First-principles data

[vdW-DF-cx] HfMn2P2 (I4/mmm) (remark: doubtful: it includes the strain energy of another functional's geometry): heat of formation = -0.84 eV atom⁻¹